Calculated properties

a collision-limit estimate on r2SCAN-D4//PBE0-D3(BJ) run on gas-phase reaction InH3(PMe3) → InH3 + PMe3 (remark: not checked against measurements) finished: log10 of an upper bound on the high-pressure rate constant in s⁻¹ at 200 °C = 6.8, log10 of an upper bound on the high-pressure rate constant in s⁻¹ at 300 °C = 8.5, log10 of an upper bound on the high-pressure rate constant in s⁻¹ at 400 °C = 9.8
a collision-limit estimate on r2SCAN-D4//PBE0-D3(BJ) run on gas-phase reaction SeMeI → SeMe + I (remark: not checked against measurements; spin-orbit coupling is treated only roughly) finished: log10 of an upper bound on the high-pressure rate constant in s⁻¹ at 200 °C = -3.3, log10 of an upper bound on the high-pressure rate constant in s⁻¹ at 300 °C = -0.1, log10 of an upper bound on the high-pressure rate constant in s⁻¹ at 400 °C = 2.3
a collision-limit estimate on ωB97M-V//PBE0-D3(BJ) run on gas-phase reaction Hf(NMe2)3(StBu) → Hf(NMe2)3 + StBu (remark: not checked against measurements) finished: log10 of an upper bound on the high-pressure rate constant in s⁻¹ at 200 °C = -24.9, log10 of an upper bound on the high-pressure rate constant in s⁻¹ at 300 °C = -17.0, log10 of an upper bound on the high-pressure rate constant in s⁻¹ at 400 °C = -11.5
a collision-limit estimate on PBE0-D3(BJ) run on the gas-phase reaction As(iBu)Cl2 → AsCl2 + iBu (remark: not checked against measurements) finished: log10 of an upper bound on the high-pressure rate constant in s⁻¹ at 200 °C = -7.7, log10 of an upper bound on the high-pressure rate constant in s⁻¹ at 300 °C = -2.9, log10 of an upper bound on the high-pressure rate constant in s⁻¹ at 400 °C = 0.5
a collision-limit estimate on r2SCAN-D4//PBE0-D3(BJ) run on the gas-phase reaction [W(OEt)5]2 → 2 W(OEt)5 (remark: not checked against measurements; a ground state's spin is unsure) finished: log10 of an upper bound on the high-pressure rate constant in s⁻¹ at 200 °C = 5.2, log10 of an upper bound on the high-pressure rate constant in s⁻¹ at 300 °C = 8.1, log10 of an upper bound on the high-pressure rate constant in s⁻¹ at 400 °C = 10.0
a collision-limit estimate on PBE0-D3(BJ) run on gas-phase reaction Ga(OSiMe3)3 → Ga(OSiMe3)2 + OSiMe3 (remark: not checked against measurements) finished: log10 of an upper bound on the high-pressure rate constant in s⁻¹ at 200 °C = -26.5, log10 of an upper bound on the high-pressure rate constant in s⁻¹ at 300 °C = -18.2, log10 of an upper bound on the high-pressure rate constant in s⁻¹ at 400 °C = -12.3
a collision-limit estimate on PBE0-D3(BJ) run on gas-phase reaction HfCl(OMe)3 → Hf(OMe)3 + Cl (remark: not checked against measurements) finished: log10 of an upper bound on the high-pressure rate constant in s⁻¹ at 200 °C = -37.6, log10 of an upper bound on the high-pressure rate constant in s⁻¹ at 300 °C = -27.7, log10 of an upper bound on the high-pressure rate constant in s⁻¹ at 400 °C = -20.8
a collision-limit estimate on CCSD(T)//PBE0-D3(BJ) run on the gas-phase reaction TaCl4(OSiH3) → TaCl4 + OSiH3 (remark: not checked against measurements) finished: log10 of an upper bound on the high-pressure rate constant in s⁻¹ at 200 °C = -32.0, log10 of an upper bound on the high-pressure rate constant in s⁻¹ at 300 °C = -23.1, log10 of an upper bound on the high-pressure rate constant in s⁻¹ at 400 °C = -16.9
a collision-limit estimate on ωB97M(2)//PBE0-D3(BJ) run on the gas-phase reaction TiCp(OH)3 → TiCp(OH)2 + OH (remark: not checked against measurements) finished: log10 of an upper bound on the high-pressure rate constant in s⁻¹ at 200 °C = -25.5, log10 of an upper bound on the high-pressure rate constant in s⁻¹ at 300 °C = -17.9, log10 of an upper bound on the high-pressure rate constant in s⁻¹ at 400 °C = -12.6
a collision-limit estimate on CCSD(T)//PBE0-D3(BJ) run on the gas-phase reaction Hf(OMe)4(PMe3) → Hf(OMe)4 + PMe3 (remark: not checked against measurements; at the collision or kT/h limit) finished: log10 of an upper bound on the high-pressure rate constant in s⁻¹ at 300 °C = 13.1
a collision-limit estimate on CCSD(T)//PBE0-D3(BJ) run on gas-phase reaction GeMe3(NEtMe) → GeMe2(NEtMe) + Me (remark: not checked against measurements) finished: log10 of an upper bound on the high-pressure rate constant in s⁻¹ at 200 °C = -17.2, log10 of an upper bound on the high-pressure rate constant in s⁻¹ at 300 °C = -11.0, log10 of an upper bound on the high-pressure rate constant in s⁻¹ at 400 °C = -6.6
a collision-limit estimate on CCSD(T)//PBE0-D3(BJ) run on gas-phase reaction [AlHMe2]2 → 2 AlHMe2 (remark: not checked against measurements) finished: log10 of an upper bound on the high-pressure rate constant in s⁻¹ at 200 °C = 3.4, log10 of an upper bound on the high-pressure rate constant in s⁻¹ at 300 °C = 6.2, log10 of an upper bound on the high-pressure rate constant in s⁻¹ at 400 °C = 8.1